DFT results

We ran r2SCAN-D4//ωB97X-D3(BJ) on the CF<sub>3</sub>-loss channel giving rearranged [La(CF<sub>3</sub>)]⁻ in gas-phase DEA to La(CF<sub>3</sub>)<sub>2</sub> (remark: not checked against measurements; the neutral has a lower form) and found that its thermochemical threshold energy at 0 K is 0.49 eV.
When the gas-phase electron-impact dissociative ionization W(N<sub>2</sub>) + e⁻ → W⁺ + N<sub>2</sub> + 2e⁻ is calculated with PBE0-D3(BJ)//ωB97X-D3(BJ) (remark: not checked against measurements; a ground state's spin is unsure), the thermochemical threshold energy at 0 K is 8.34 eV.